First-principles data

Task: estimate the r2SCAN+rVV10 result for a surface Ni atom (bonded to 4 Si, and to F of the adsorbate; 0.1 Å above the adsorbate-free surface's top heavy atom) beside intact adsorbed WF6 on bare NiSi(010), in the setting Pnma, whose b is the shortest axis (coverage 0.89 per nm²) (remark: the thin slab distorts; the surface is metastable, as it has a lower form; partly dissociated, with a bond stretched by over 18%; at best metastable, as a reacted form is lower).
Answer: shortest Ni-Si bond distance 2.21 Å, largest bond length d(Ni–Si) 2.35 Å and Ni(surface)-F(adsorbate) bond distance 2.15 Å